| crystal | symmetry | system | functional | minimum S-Ru distance [angstrom] | off-center displacement of S [angstrom] |
|---|---|---|---|---|---|
| Ru (ruthenium) | P63/mmc | substitutional Al-S pair (both on Ru sites), 96-site supercell, pair separation 3.08 Å, lattice-site separation 2.65 Å, 2 common host neighbors | r²SCAN | 2.37 | 0.49 |